DFT results

an Al vacancy near the interface of Si3N4 on the polar faces of Al0.25Ga0.75N, 5.8 Å into the Al0.25Ga0.75N from interface 1, the metal face, (0001), of Al0.25Ga0.75N against Si3N4, at a site bonded to 4 N
functional: hybrid DFT (HSE06)
remark: one site in one model; not converged with the cell's size; this method missed its lab check
trap energy ET − EV for the -2/-3 transition, with respect to the Al0.25Ga0.75N valence band: 2.16 eV
EC − Et (-2/-3, Al0.25Ga0.75N): 1.57 eV
Fermi level above the amorphous Si3N4 VBM at which charge states -2 and -3 have equal formation energy: 1.33 eV
E_CBM(a-Si3N4) − ε(-2/-3): 3.12 eV

Al at the Si site near the SiO2-on-Al0.25Ga0.75N polar-face interfaces, 1.9 Å from the N-face Al0.25Ga0.75N (000-1) interface (interface 2) into the amorphous SiO2, bonded to 1 N + 3 O
functional: DFT (r2SCAN)
remark: one site in one model; includes a wider rearrangement of the stack; involves a charge at which the stack's own anions bond to each other; the same calculation in HSE06 missed its lab check
trap energy ET − EV for the +1/0 transition, with respect to the Al0.25Ga0.75N valence band: 0.26 eV

interstitial H near the interface of Al2O3 on Al0.25Ga0.75N(0001), 2.4 Å into the Al0.25Ga0.75N from interface 2, the N face, (000-1), of Al0.25Ga0.75N against Al2O3, bonded to 1 N at charge +1, bonded to 2 Al + 1 Ga at charge -1
functional: TASK
remark: one site in one model; the same calculation in HSE06 missed its lab check
trap energy ET − EV for the +1/-1 transition, with respect to the Al0.25Ga0.75N valence band: 2.82 eV